Calculated properties

a collision-limit estimate on PBE0-D3(BJ) gives the gas-phase reaction [ZnMeI]2 → 2 ZnMeI (remark: not checked against measurements) a maximum possible log10 k∞ at 200 °C, k∞ in s⁻¹ of 9.3, a maximum possible log10 k∞ at 300 °C, k∞ in s⁻¹ of 10.5 and a maximum possible log10 k∞ at 400 °C, k∞ in s⁻¹ of 11.4.

a collision-limit estimate on r²SCAN-D4//PBE0-D3(BJ) gives the gas-phase reaction SiMe3(dmp) → SiMe3 + dmp (dmp: 3-dimethylaminopropyl) (remark: not checked against measurements) a maximum possible log10 k∞ at 200 °C, k∞ in s⁻¹ of -17.1, a maximum possible log10 k∞ at 300 °C, k∞ in s⁻¹ of -10.5 and a maximum possible log10 k∞ at 400 °C, k∞ in s⁻¹ of -5.9.

a collision-limit estimate on ωB97M-V//PBE0-D3(BJ) predicts that the gas-phase reaction WO2Cl2 → WO2Cl + Cl (remark: not checked against measurements) has a maximum possible log10 k∞ at 200 °C, k∞ in s⁻¹ of -30.8, a maximum possible log10 k∞ at 300 °C, k∞ in s⁻¹ of -22.4 and a maximum possible log10 k∞ at 400 °C, k∞ in s⁻¹ of -16.5.

a collision-limit estimate on PBE0-D3(BJ) predicts that the gas-phase reaction InCpMe2 → InMe2 + Cp (remark: not checked against measurements) has a maximum possible log10 k∞ at 200 °C, k∞ in s⁻¹ of -7.7, a maximum possible log10 k∞ at 300 °C, k∞ in s⁻¹ of -2.9 and a maximum possible log10 k∞ at 400 °C, k∞ in s⁻¹ of 0.4.

a collision-limit estimate on ωB97M(2)//PBE0-D3(BJ) predicts that the gas-phase reaction BH2(CF3) → BH2 + CF3 (remark: not checked against measurements) has a maximum possible log10 k∞ at 200 °C, k∞ in s⁻¹ of -29.9, a maximum possible log10 k∞ at 300 °C, k∞ in s⁻¹ of -21.5 and a maximum possible log10 k∞ at 400 °C, k∞ in s⁻¹ of -15.7.

a collision-limit estimate on ωB97M(2)//PBE0-D3(BJ) predicts that the gas-phase reaction Se(OMe)2 → Se(OMe) + OMe (remark: not checked against measurements) has a maximum possible log10 k∞ at 200 °C, k∞ in s⁻¹ of -8.3, a maximum possible log10 k∞ at 300 °C, k∞ in s⁻¹ of -3.5 and a maximum possible log10 k∞ at 400 °C, k∞ in s⁻¹ of -0.2.

a collision-limit estimate on r²SCAN-D4//PBE0-D3(BJ) predicts that the gas-phase reaction Sc(OSiMe3)3 → Sc(OSiMe3)2 + OSiMe3 (remark: not checked against measurements) has a maximum possible log10 k∞ at 200 °C, k∞ in s⁻¹ of -40.4, a maximum possible log10 k∞ at 300 °C, k∞ in s⁻¹ of -30.1 and a maximum possible log10 k∞ at 400 °C, k∞ in s⁻¹ of -22.9.

a collision-limit estimate on r²SCAN-D4//PBE0-D3(BJ) gives the gas-phase reaction [ZnCl(OtBu)]2 → 2 ZnCl(OtBu) (remark: not checked against measurements) a maximum possible log10 k∞ at 200 °C, k∞ in s⁻¹ of -2.2, a maximum possible log10 k∞ at 300 °C, k∞ in s⁻¹ of 1.6 and a maximum possible log10 k∞ at 400 °C, k∞ in s⁻¹ of 4.3.

a collision-limit estimate on r²SCAN-D4//PBE0-D3(BJ) gives the gas-phase reaction HfBr → Hf + Br (remark: not checked against measurements; spin-orbit coupling is treated only roughly; the program warned about an electronic state) a maximum possible log10 k∞ at 200 °C, k∞ in s⁻¹ of -29.9, a maximum possible log10 k∞ at 300 °C, k∞ in s⁻¹ of -22.2 and a maximum possible log10 k∞ at 400 °C, k∞ in s⁻¹ of -16.7.

a collision-limit estimate on ωB97M-V//PBE0-D3(BJ) gives the gas-phase reaction LaCl2(OMe) → LaCl2 + OMe (remark: not checked against measurements) a maximum possible log10 k∞ at 200 °C, k∞ in s⁻¹ of -36.8, a maximum possible log10 k∞ at 300 °C, k∞ in s⁻¹ of -27.2 and a maximum possible log10 k∞ at 400 °C, k∞ in s⁻¹ of -20.5.

a collision-limit estimate on ωB97M-V//PBE0-D3(BJ) predicts that the gas-phase reaction MoCl5(NHMe2) → MoCl5 + HNMe2 (remark: not checked against measurements) has a maximum possible log10 k∞ at 200 °C, k∞ in s⁻¹ of 6.3, a maximum possible log10 k∞ at 300 °C, k∞ in s⁻¹ of 8.5 and a maximum possible log10 k∞ at 400 °C, k∞ in s⁻¹ of 10.0.

a collision-limit estimate on ωB97M-V//PBE0-D3(BJ) predicts that the gas-phase reaction [GaH2(NEt2)]2 → 2 GaH2(NEt2) (remark: not checked against measurements) has a maximum possible log10 k∞ at 200 °C, k∞ in s⁻¹ of -0.6, a maximum possible log10 k∞ at 300 °C, k∞ in s⁻¹ of 3.1 and a maximum possible log10 k∞ at 400 °C, k∞ in s⁻¹ of 5.7.

a collision-limit estimate on ωB97M(2)//PBE0-D3(BJ) gives the gas-phase reaction ZrCl4(NH2Me) → ZrCl4 + MeNH2 (remark: not checked against measurements) a maximum possible log10 k∞ at 200 °C, k∞ in s⁻¹ of 5.9, a maximum possible log10 k∞ at 300 °C, k∞ in s⁻¹ of 7.9 and a maximum possible log10 k∞ at 400 °C, k∞ in s⁻¹ of 9.4.

a collision-limit estimate on CCSD(T)//PBE0-D3(BJ) gives the gas-phase reaction ZnH(NMe2) → Zn(NMe2) + H (remark: not checked against measurements) a maximum possible log10 k∞ at 200 °C, k∞ in s⁻¹ of -21.7, a maximum possible log10 k∞ at 300 °C, k∞ in s⁻¹ of -15.0 and a maximum possible log10 k∞ at 400 °C, k∞ in s⁻¹ of -10.2.

a collision-limit estimate on ωB97M-V//PBE0-D3(BJ) predicts that the gas-phase reaction ReCp(CO)2(thf) → ReCp(CO)2 + THF (thf: tetrahydrofuran) (remark: not checked against measurements) has a maximum possible log10 k∞ at 200 °C, k∞ in s⁻¹ of 4.8, a maximum possible log10 k∞ at 300 °C, k∞ in s⁻¹ of 7.2 and a maximum possible log10 k∞ at 400 °C, k∞ in s⁻¹ of 9.0.

a collision-limit estimate on ωB97M(2)//PBE0-D3(BJ) predicts that the gas-phase reaction TeMe(tBu) → TeMe + tBu (remark: not checked against measurements; spin-orbit coupling is treated only roughly) has a maximum possible log10 k∞ at 200 °C, k∞ in s⁻¹ of -3.5, a maximum possible log10 k∞ at 300 °C, k∞ in s⁻¹ of 0.4 and a maximum possible log10 k∞ at 400 °C, k∞ in s⁻¹ of 3.2.

a collision-limit estimate on ωB97M-V//PBE0-D3(BJ) gives the gas-phase reaction ZrF3(OH) → ZrF2(OH) + F (remark: not checked against measurements) a maximum possible log10 k∞ at 200 °C, k∞ in s⁻¹ of -54.5, a maximum possible log10 k∞ at 300 °C, k∞ in s⁻¹ of -42.1 and a maximum possible log10 k∞ at 400 °C, k∞ in s⁻¹ of -33.3.

a collision-limit estimate on CCSD(T)//PBE0-D3(BJ) gives the gas-phase reaction Sn(tBu)Cl3 → SnCl3 + tBu (remark: not checked against measurements) a maximum possible log10 k∞ at 200 °C, k∞ in s⁻¹ of -9.3, a maximum possible log10 k∞ at 300 °C, k∞ in s⁻¹ of -4.1 and a maximum possible log10 k∞ at 400 °C, k∞ in s⁻¹ of -0.4.

a collision-limit estimate on ωB97M(2)//PBE0-D3(BJ) predicts that the gas-phase reaction Cu(hfac)(thf) → Cu(hfac) + THF (hfac: hexafluoroacetylacetonato, thf: tetrahydrofuran) (remark: not checked against measurements) has a maximum possible log10 k∞ at 200 °C, k∞ in s⁻¹ of 5.3, a maximum possible log10 k∞ at 300 °C, k∞ in s⁻¹ of 7.5 and a maximum possible log10 k∞ at 400 °C, k∞ in s⁻¹ of 9.1.

a collision-limit estimate on ωB97M-V//PBE0-D3(BJ) gives the gas-phase reaction AlMe2(nPr) → AlMe2 + nPr (remark: not checked against measurements) a maximum possible log10 k∞ at 200 °C, k∞ in s⁻¹ of -17.8, a maximum possible log10 k∞ at 300 °C, k∞ in s⁻¹ of -11.4 and a maximum possible log10 k∞ at 400 °C, k∞ in s⁻¹ of -6.8.

a collision-limit estimate on r²SCAN-D4//PBE0-D3(BJ) predicts that the gas-phase reaction SiCpF3 → SiCpF2 + F (remark: not checked against measurements) has a maximum possible log10 k∞ at 200 °C, k∞ in s⁻¹ of -55.1, a maximum possible log10 k∞ at 300 °C, k∞ in s⁻¹ of -42.4 and a maximum possible log10 k∞ at 400 °C, k∞ in s⁻¹ of -33.5.

a collision-limit estimate on r²SCAN-D4//PBE0-D3(BJ) gives the gas-phase reaction HfEtCl3 → HfCl3 + Et (remark: not checked against measurements) a maximum possible log10 k∞ at 200 °C, k∞ in s⁻¹ of -12.2, a maximum possible log10 k∞ at 300 °C, k∞ in s⁻¹ of -6.8 and a maximum possible log10 k∞ at 400 °C, k∞ in s⁻¹ of -3.0.

a collision-limit estimate on CCSD(T)//PBE0-D3(BJ) gives the gas-phase reaction Al(SiH3)Cl2 → Al(SiH3)Cl + Cl (remark: not checked against measurements) a maximum possible log10 k∞ at 200 °C, k∞ in s⁻¹ of -35.7, a maximum possible log10 k∞ at 300 °C, k∞ in s⁻¹ of -26.4 and a maximum possible log10 k∞ at 400 °C, k∞ in s⁻¹ of -19.9.

a collision-limit estimate on ωB97M-V//PBE0-D3(BJ) gives the gas-phase reaction BCl → B + Cl (remark: not checked against measurements) a maximum possible log10 k∞ at 200 °C, k∞ in s⁻¹ of -41.7, a maximum possible log10 k∞ at 300 °C, k∞ in s⁻¹ of -31.7 and a maximum possible log10 k∞ at 400 °C, k∞ in s⁻¹ of -24.7.

a collision-limit estimate on PBE0-D3(BJ) predicts that the gas-phase reaction BMe2(NCO) → BMe2 + NCO (remark: not checked against measurements) has a maximum possible log10 k∞ at 200 °C, k∞ in s⁻¹ of -43.3, a maximum possible log10 k∞ at 300 °C, k∞ in s⁻¹ of -32.4 and a maximum possible log10 k∞ at 400 °C, k∞ in s⁻¹ of -24.8.

a collision-limit estimate on ωB97M-V//PBE0-D3(BJ) predicts that the gas-phase reaction SeH(SMe) → SeH + SMe (remark: not checked against measurements) has a maximum possible log10 k∞ at 200 °C, k∞ in s⁻¹ of -8.0, a maximum possible log10 k∞ at 300 °C, k∞ in s⁻¹ of -3.7 and a maximum possible log10 k∞ at 400 °C, k∞ in s⁻¹ of -0.7.

a collision-limit estimate on r²SCAN-D4//PBE0-D3(BJ) gives the gas-phase reaction Li(Me-amd) → Li + Me-amd (Me-amd: N,N'-dimethylacetamidinato) (remark: not checked against measurements) a maximum possible log10 k∞ at 200 °C, k∞ in s⁻¹ of -21.4, a maximum possible log10 k∞ at 300 °C, k∞ in s⁻¹ of -14.7 and a maximum possible log10 k∞ at 400 °C, k∞ in s⁻¹ of -10.1.

a collision-limit estimate on CCSD(T)//PBE0-D3(BJ) predicts that the gas-phase reaction SbH2(NHtBu) → SbH2 + NHtBu (remark: not checked against measurements) has a maximum possible log10 k∞ at 200 °C, k∞ in s⁻¹ of -6.8, a maximum possible log10 k∞ at 300 °C, k∞ in s⁻¹ of -2.3 and a maximum possible log10 k∞ at 400 °C, k∞ in s⁻¹ of 0.8.

a collision-limit estimate on ωB97M(2)//PBE0-D3(BJ) predicts that the gas-phase reaction ZnF(OH) → Zn(OH) + F (remark: not checked against measurements) has a maximum possible log10 k∞ at 200 °C, k∞ in s⁻¹ of -39.3, a maximum possible log10 k∞ at 300 °C, k∞ in s⁻¹ of -29.5 and a maximum possible log10 k∞ at 400 °C, k∞ in s⁻¹ of -22.6.

a collision-limit estimate on PBE0-D3(BJ) predicts that the gas-phase reaction SeCl(SMe) → SeCl + SMe (remark: not checked against measurements) has a maximum possible log10 k∞ at 200 °C, k∞ in s⁻¹ of -9.4, a maximum possible log10 k∞ at 300 °C, k∞ in s⁻¹ of -4.8 and a maximum possible log10 k∞ at 400 °C, k∞ in s⁻¹ of -1.5.

a collision-limit estimate on ωB97M(2)//PBE0-D3(BJ) predicts that the gas-phase reaction Si(tBu)(NMe2)3 → Si(NMe2)3 + tBu (remark: not checked against measurements) has a maximum possible log10 k∞ at 200 °C, k∞ in s⁻¹ of -16.0, a maximum possible log10 k∞ at 300 °C, k∞ in s⁻¹ of -9.5 and a maximum possible log10 k∞ at 400 °C, k∞ in s⁻¹ of -5.0.

a collision-limit estimate on ωB97M(2)//PBE0-D3(BJ) gives the gas-phase reaction [CaI2]2 → 2 CaI2 (remark: not checked against measurements) a maximum possible log10 k∞ at 200 °C, k∞ in s⁻¹ of -3.9, a maximum possible log10 k∞ at 300 °C, k∞ in s⁻¹ of -0.2 and a maximum possible log10 k∞ at 400 °C, k∞ in s⁻¹ of 2.4.